First-principles data

| Formula | Symmetry | System | Functional | Remark | Result |
|---|---|---|---|---|---|
| titanium iridium silicide (TiIrSi$_2$) | Pmn2$_1$ | (100) surface, 3.9 Å slab | DFT (r2SCAN) | doubtful: it includes the strain energy of another functional's geometry | surface energy 1.56 J/m2 |
| cubic SrZrO$_3$ | Pm-3m | vanadium-on-zirconium substitution, 1 of 8 replaced | DFT (PBE) | doubtful | substitution energy E$_{sub}$ 3.39 eV |
| WSSe | P-3m1 | nanosheet, 4L | optB88-vdW | - | electron affinity (EA) 4.45 eV |
| gallium aluminum arsenide (GaAlAs$_2$) | Pmc2$_1$ | (010) surface, 13.8 Å slab | PBEsol+D3(BJ) | - | valence band maximum below the vacuum level 5.10 eV |
| CdI2-type HfS$_2$ | - | - | DFT-LDA | - | atomic volume 20.7 Å^3/atom |
| YScSi$_2$O$_7$ | C2 | neutral V$_{\mathrm{O}}$ (site 2 of 4), 33 atoms per supercell | r2SCANh | - | calculated largest energy gap near the Fermi level 3.969 eV; calculated HOMO-LUMO gap 3.969 eV |
| WMoO6 | Pm | sheet, 2 layers | vdW-DF-C09 | doubtful | valence band maximum below the vacuum level 7.68 eV |
| ZnSe | - | (110) film, about 8 Å thick, with O for the outermost Se | DFT-LDA | - | valence band maximum below the vacuum level 5.78 eV |
| ZrTiS$_2$Se$_2$ | P-3m1 | neutral S$_{\mathrm{Se}}$, vs. pure elements, 24 atoms/cell | PET-OMat-S (machine-learned potential) | doubtful: it includes the strain energy of another functional's geometry | defect formation energy -0.29 eV |
| RbAsO$_2$ | Pbcm | - | SCAN | doubtful: it includes the strain energy of another functional's geometry | formation enthalpy -1.71 eV per atom |
| AgCuSn | I4/mmm | (001) surface, 19.9 Å film | DFT (r2SCAN) | - | E$_{vac}$ − E$_F$ 4.62 eV |
| SnSiO$_4$ | Pmn2$_1$ | (100) surface, 8.9 Å slab | DFT (PBEsol) | - | electron affinity (EA) 5.89 eV |
| cubic ZrN | - | (001) surface, 6.9 Å slab | DFT (PBE) | - | mean distance to the closest neighbouring atom 2.234 Å; slab thickness d between the centres of the outermost atoms 4.761 Å; min. internuclear distance 2.163 Å |
| niobium phosphide (NbP) | P-6m2 | (11-20) surface, 9.9 Å slab | DFT (PBEsol) | - | density of states N(E) averaged over approximately E$_F$ ± 0.2 eV 0.543 states/eV per atom |
| Al3P2As | Pmn21 | - | DFT (PBE) | - | atomic volume 21.7 Å^3/atom |
| Ta3GeSi5 | C2 | (001) surface, 13.2 Å film | DFT (PBEsol) | - | density of states N(E) averaged over approximately E$_F$ ± 0.2 eV 0.642 states/eV per atom |